{"formula": "AlGe₂AsO₈", "sg": "C2/c", "xc": "r²SCAN+rVV10", "electron effective mass [m0]": 0.33}
{"formula": "AlAsO4", "sg": "R-3", "xc": "r²SCAN+rVV10", "electron effective mass [m0]": 0.47}
{"formula": "ZnBeO2", "sg": "Pmc21", "xc": "r²SCAN, without spin-orbit coupling, over all directions", "electron effective mass [m0]": 0.39}
{"formula": "Ga2Ge2O7", "sg": "P2/m", "xc": "HSE06 with spin-orbit coupling where it matters, over all directions", "electron effective mass [m0]": 0.28}